Computed values

shorted MIM capacitor with a wurtzite AlN(0001) dielectric and Al(111) electrodes, 8 cation planes thick, fcc Al strained to fit the film, abrupt single-domain model, polarized from bottom to top, with one N vacancy in the outermost layer at the top interface, one per 58 Å², neutral cell, planes counted from the interface that the polarization points away from | r2SCAN+rVV10 (remark: not checked against measurements; an electrode reconstructed) | out-of-plane polar offset Δz(cation–anion) at cation plane 1 0.58 Å | out-of-plane polar offset Δz(cation–anion) at cation plane 2 0.59 Å | out-of-plane polar offset Δz(cation–anion) at cation plane 3 0.59 Å | out-of-plane polar offset Δz(cation–anion) at cation plane 4 0.59 Å | out-of-plane polar offset Δz(cation–anion) at cation plane 5 0.59 Å | out-of-plane polar offset Δz(cation–anion) at cation plane 6 0.59 Å